We ran HSE on TaVMo [Imma] (+2.4% shear strain between [010] and [001]) and found that its calculated electronic band gap is 0.00 eV.
We ran HSE on CsAuBr2I [I4/mmm] and found that its calculated electronic band gap is 1.38 eV.
When HgCu2SbS4 [I-42m] is calculated with GGA-PBEsol, the calculated electronic band gap is 0.00 eV.
When In5AlGa2PAs7 [Pm] (biaxially strained by -4.5% in the (100) plane, cell otherwise fixed) is calculated with HSE, the calculated electronic band gap is 1.16 eV.